Simulation summary

| compound | system | functional | remark | result |
|---|---|---|---|---|
| Ni substitution for Sc at the coincidence-lattice interface between Al$_3$Sc(111) and O-terminated α-quartz SiO$_2$(0001) | substituting for Sc 3.0 Å from the interface plane, one solute atom per 0.87 nm², matched at 3:4 surface cells, rotated by 30°, SiO2 strained by 1.7% and 1.7% | r2SCAN | not checked against measurements; an idealized interface, with no sites tried inside the SiO2; the partner has distorted; a lower structure may exist | ΔE$_{seg}$ from a substitutional site in bulk Al$_3$Sc (negative = attractive) -0.82 eV |
| Al-site Ag at the [001] symmetric tilt Σ5 (310) boundary in the L1₂ intermetallic Al$_3$Sc | substituting for Al 2.5 Å from the boundary plane, one solute atom per 1.06 nm² | r2SCAN | not checked against measurements | ΔE$_{seg}$ from a substitutional site in bulk Al$_3$Sc (negative = attractive) -0.24 eV |
| Co substituting for Sc at the coincidence interface of Al3Sc(111) with Ta-terminated WC-type TaN(0001) | one solute atom per 0.87 nm², matched at 1:4 surface cells, rotated by 0°, TaN strained by -1.6% and -1.6% | r2SCAN | not checked against measurements; an idealized interface, with no sites tried inside the TaN | solute binding energy at the most stable site relative to a substitutional site in bulk Al$_3$Sc, negative if bound -0.68 eV |
| substitutional Cu on the Al site at the Al$_3$Sc(111)/Ru(0001) coincidence interface | substituting on the most compressed Al site, one solute atom per 0.87 nm², matched at 3:13 surface cells, rotated by 16.1°, Ru strained by 2.7% and 2.7% | r2SCAN | not checked against measurements; an idealized interface, with no sites tried inside the Ru | ΔE$_{seg}$ from a substitutional site in bulk Al$_3$Sc (negative = attractive) 0.37 eV |
| Al_Sc at the CSL interface between Al$_3$Sc(111) and wurtzite AlN(000$\bar{1}$) with N termination of the AlN | substituting on the most open Sc site, one antisite atom per 1.16 nm², matched at 4:13 surface cells, rotated by 13.9°, AlN strained by 3.2% and 3.2% | r2SCAN | not checked against measurements; an idealized interface, with no sites tried inside the AlN | ΔE$_{seg}$ from a substitutional site in bulk Al$_3$Sc (negative = attractive) -0.61 eV |
| Ni-for-Al substitution at the Al$_3$Sc(111)‖bilayer-graphene coincidence interface | substituting on the most compressed Al site, one solute atom per 0.87 nm², matched at 3:16 surface cells, rotated by 30°, graphene strained by 1.8% and 1.8% | r²SCAN+rVV10 | not checked against measurements; an idealized interface, with no sites tried inside the graphene | ΔE$_{seg}$ from a substitutional site in bulk Al$_3$Sc (negative = attractive) 0.53 eV |